First-principles data

AgCrP2S6 (silver chromium thiophosphate) [P2/c, No. 13] was studied in r2SCAN, where its slowest spin-wave velocity vsw equals 0.86 km/s.
CsAuSe2 [P4/mbm] was studied in r2SCAN+rVV10, where its main component Vzz of the EFG tensor at Au equals 20.2 ×10²¹ V/m² and its electric field gradient asymmetry η at the gold nucleus equals 0.49.
W on the Tm site (W_Tm) in thulium actinium tungsten oxide TmAcWO6 [P312, No. 149] was studied in r2SCAN with HSE06 band edges (remark: further charges may be stable; 4f levels left out), where its (−1/−2) double acceptor level above the valence band equals 4.52 eV and its (−1/−2) double acceptor level below the conduction band equals 0.16 eV.
A vanadium atom occupying a Ti lattice site in monoclinic bismuth titanate (Wyckoff position 2a (0.58, 0.25, 0.36)) was studied in r2SCAN with HSE06 band edges, where its (0/−1) acceptor level below the conduction band equals 0.87 eV and its (−1/−2) double acceptor level below the conduction band equals 0.47 eV.
PtB [P-3m1] was studied in r2SCAN, where its energy of the lowest plasmon mode equals 17.29 eV and its hyperbolic bandwidth equals 0.13 eV.
Within r2SCAN+rVV10, trigonal SiO2(10-10) on top of rhombohedral ZnPtF6(01-12) is found to have a shortest distance across the interface of 1.71 Å and an interfacial dipole of 0.89 eV.
the copper mercury aluminum sulfide CuHg2AlS4 [I-4, No. 82] was studied in r2SCAN, where its polaron mass for holes equals 1.3 m0.
W on Ta's site in wolframite-type ScTaO4 [P2/c] was studied in r2SCAN with HSE06 band edges, where its zero-phonon line (ZPL) for hole capture at q = 0 equals 4.20 eV.
the ruthenium iridium oxide Ru3IrO8 [Immm, No. 71] was studied in r2SCAN, where its main component Vzz of the EFG tensor at Ir equals -19.9 ×10²¹ V/m², its electric field gradient asymmetry η at the iridium nucleus equals 0.87, its Ir NQCC (absolute value) equals 392 MHz and its highest Ir NQR frequency equals 220 MHz.
Within r2SCAN, C2STi4Zn [P-6m2, No. 187] is found to have a universal anisotropy of 0.30.
Valence-band holes in barium copper arsenide BaCu4As2 [R-3m, No. 166] was studied in r2SCAN+SOC (remark: The undoped crystal's own electrons and holes change the coefficient by 10 μV/K or more up to 10²¹ per cm³ at 300 K, up to 10²¹ at 600 K and up to 10²¹ at 900 K, and the second set's often at heavier doping and lower temperature too. Those values, of which some even have their sign reversed, hang on the overlap, and on giving electrons and holes the same relaxation time. r2SCAN can close a real gap), where its thermoelectric power at 900 K and a carrier density of 1e+18 cm⁻³ equals -4 μV K⁻¹, its thermoelectric power at 900 K and a carrier density of 1e+19 cm⁻³ equals -4 μV K⁻¹, its thermoelectric power at 900 K and a carrier density of 1e+20 cm⁻³ equals -3 μV K⁻¹ and its thermoelectric power at 900 K and a carrier density of 1e+21 cm⁻³ equals 5 μV K⁻¹.
Within r2SCAN+SOC, intermetallic La2Co3 [P-3m1, No. 164] is found to have an orbital moment μL of La for spins parallel to the c axis of -0.011 Bohr magnetons and an orbital magnetic moment of lanthanum with spins along the a axis of -0.001 Bohr magnetons.